{"formula": "Cu3VSe4(100)/orthorhombic BaTiO3(100) interface", "xc": "r2SCAN+rVV10", "work of separation (WoS) [J m⁻²]": 0.77, "interface dipole [eV]": 2.28}
{"formula": "Fm-3m SnF3(110) on Fd-3m C(110)", "xc": "r2SCAN+rVV10", "work of separation (WoS) [J m⁻²]": 0.64, "interface dipole [eV]": 1.06}
{"formula": "Cu3TaSe4(110)/MgAl2O4(110) interface", "xc": "r2SCAN+rVV10", "work of separation (WoS) [J m⁻²]": 0.89, "interface dipole [eV]": 2.72}
{"formula": "ThN(100)/MgAl2O4(100) interface", "xc": "r2SCAN+rVV10", "remark": "this method failed a lab check: work of separation", "work of separation (WoS) [J m⁻²]": 1.61}
{"formula": "BaCu2Se2(101)/Ge2Sb2Te5(0001) interface", "xc": "r2SCAN+rVV10", "work of separation (WoS) [J m⁻²]": 0.38, "shortest interatomic distance across the interface [Å]": 2.72, "interface dipole [eV]": -0.07}
{"formula": "Re(0001) on LiAlO2(100) (γ-LiAlO2 structure)", "xc": "r2SCAN+rVV10", "remark": "this method failed a lab check: a work of adhesion's change between two substrates", "interfacial cleavage energy [J m⁻²]": 1.02, "effective work of adhesion min(W_sep, 2γ_metal) [J m⁻²]": 1.02, "contact angle [deg]": 133}
{"formula": "Pnma CaH2(001) on P-4m2 AlInAs2(001) [zincblende (100)]", "xc": "r2SCAN+rVV10", "work of separation (WoS) [J m⁻²]": 1.36, "shortest interatomic distance across the interface [Å]": 1.71, "interface dipole [eV]": -2.04}
{"formula": "ThN(100)/Cu3NbSe4(100) interface", "xc": "r2SCAN+rVV10", "remark": "this method failed a lab check: work of separation", "work of separation (WoS) [J m⁻²]": 1.25}
{"formula": "TiN(001)/α-silicon nitride-structured Si3N4(10−10) interface", "xc": "r2SCAN+rVV10", "remark": "this method failed its lab check", "interfacial cleavage energy [J m⁻²]": 2.02, "effective work of adhesion min(W_sep, 2γ_metal) [J m⁻²]": 2.02, "contact angle [deg]": 89}
{"formula": "trigonal SiO2(01-11)/Bi12GeO20(100) interface", "xc": "r2SCAN+rVV10", "work of separation (WoS) [J m⁻²]": 1.36, "interface dipole [eV]": 2.17}
{"formula": "Fd-3m MgAl2O4(100) on P42/nmc ZrO2(001)", "xc": "r2SCAN+rVV10", "work of separation (WoS) [J m⁻²]": 2.15, "interface dipole [eV]": -0.84}
{"formula": "NbAs(001)/Pt2Ge(10-11) interface", "xc": "r2SCAN+rVV10", "remark": "the work of separation and contact potential missed their lab checks", "work of separation (WoS) [J m⁻²]": 2.44, "work function difference (film minus the substrate) [eV]": -0.68}
{"formula": "Pd3S(001)/tetragonal HfO2(100) interface", "xc": "r2SCAN+rVV10", "remark": "this method failed a lab check: work of separation", "work of separation (WoS) [J m⁻²]": 1.24}
{"formula": "Cd(0001)/rutile-structured TiO2(100) interface", "xc": "r2SCAN+rVV10", "remark": "this method failed a lab check: a work of adhesion's change between two substrates", "interfacial cleavage energy [J m⁻²]": 0.55, "effective work of adhesion min(W_sep, 2γ_metal) [J m⁻²]": 0.55, "contact angle [deg]": 78}
{"formula": "W2C(010)/NdCd(111) interface", "xc": "r2SCAN+rVV10", "work of separation (WoS) [J m⁻²]": 3.53, "shortest interatomic distance across the interface [Å]": 2.52, "work function difference (film minus the substrate) [eV]": 1.84}
{"formula": "BaMg2As2(0001)/BeF2(10-10) interface", "xc": "r2SCAN+rVV10", "work of separation (WoS) [J m⁻²]": 0.29, "interface dipole [eV]": -0.74}
{"formula": "CuPd(110) on SiO2(111) (α-cristobalite structure)", "xc": "r2SCAN+rVV10", "remark": "this method failed a lab check: a work of adhesion's change between two substrates", "interfacial cleavage energy [J m⁻²]": 0.32, "effective work of adhesion min(W_sep, 2γ_metal) [J m⁻²]": 0.32, "contact angle [deg]": 147}
{"formula": "Cu2O(110)/LiAlGe(110) interface", "xc": "r2SCAN+rVV10", "work of separation (WoS) [J m⁻²]": 1.68, "interface dipole [eV]": 0.37}
{"formula": "NbP(001)/PdAs2(100) interface", "xc": "r2SCAN+rVV10", "remark": "the work of separation and contact potential missed their lab checks", "work of separation (WoS) [J m⁻²]": 1.71, "work function difference (film minus the substrate) [eV]": -0.55}
{"formula": "NbAs(001)/BaI2(100) interface", "xc": "r2SCAN+rVV10", "remark": "this method failed a lab check: work of separation", "work of separation (WoS) [J m⁻²]": 0.24}
{"formula": "C2/m Ni3Sn4(100) on Pnna BiNbO4(100)", "xc": "r2SCAN+rVV10", "remark": "this method failed a lab check: work of separation", "work of separation (WoS) [J m⁻²]": 0.76}
{"formula": "Rb2S3(010)/Cu2ZnSnS4(001) interface", "xc": "r2SCAN+rVV10", "work of separation (WoS) [J m⁻²]": 0.88, "shortest interatomic distance across the interface [Å]": 2.24, "interface dipole [eV]": -2.66}
{"formula": "InP(100)/InGaAs2(001) [zincblende (100)] interface, fit 4", "xc": "r2SCAN+rVV10", "interfacial separation energy per unit area [J m⁻²]": 2.16}
{"formula": "4H SiC(0001)A/rhombohedral MoS2(0001) interface", "xc": "r2SCAN+rVV10", "work of separation (WoS) [J m⁻²]": 0.75, "shortest interatomic distance across the interface [Å]": 1.69, "interface dipole [eV]": 0.29}
{"formula": "LaYO3(001)/SrTa4O11(10-12) interface", "xc": "r2SCAN+rVV10", "work of separation (WoS) [J m⁻²]": 2.07, "shortest interatomic distance across the interface [Å]": 1.96, "interface dipole [eV]": -1.53}
{"formula": "Li2PdO2(001)/trigonal GeO2(10-10) interface", "xc": "r2SCAN+rVV10", "work of separation (WoS) [J m⁻²]": 1.01, "shortest interatomic distance across the interface [Å]": 1.74, "interface dipole [eV]": -1.03}
{"formula": "Cu3NbS4(110)/KLaS2(0001) interface", "xc": "r2SCAN+rVV10", "work of separation (WoS) [J m⁻²]": 0.80, "interface dipole [eV]": 4.85}
{"formula": "Ni3Sn4(100)/WO3(001) interface", "xc": "r2SCAN+rVV10", "remark": "this method failed a lab check: work of separation", "work of separation (WoS) [J m⁻²]": 0.90}
{"formula": "Pb2ZrTiO6(100) [perovskite (110)]/Si(100) interface", "xc": "r2SCAN+rVV10", "work of separation (WoS) [J m⁻²]": 1.48, "interface dipole [eV]": -2.15}
{"formula": "Co(0001)/LaScO3(010) interface", "xc": "r2SCAN+rVV10", "remark": "this method failed a lab check: a work of adhesion's change between two substrates", "interfacial cleavage energy [J m⁻²]": 1.23, "effective work of adhesion min(W_sep, 2γ_metal) [J m⁻²]": 1.23, "contact angle [deg]": 121}
{"formula": "Ir(111)/LiTaO3(11−20) interface", "xc": "r2SCAN+rVV10", "remark": "this method failed a lab check: a work of adhesion's change between two substrates", "interfacial cleavage energy [J m⁻²]": 1.32, "effective work of adhesion min(W_sep, 2γ_metal) [J m⁻²]": 1.32, "contact angle [deg]": 124}
{"formula": "Ia-3 La2O3(110) on P-43m Cu3TaS4(110)", "xc": "r2SCAN+rVV10", "work of separation (WoS) [J m⁻²]": 0.89, "interface dipole [eV]": -2.91}